Simulation summary

(110) AuCu2 surface in I4/mmm, tetragonal, 8.6 Å slab | DFT (r2SCAN) | near-Fermi-level density of states (DOS, window half-width ≈ 0.2 eV): 0.289 states/eV per atom
MgZrZn2 in Fm-3m, (110) surface, 20.7 Å film | DFT (PBEsol) | near-Fermi-level density of states (DOS, window half-width ≈ 0.2 eV): 0.417 states/eV per atom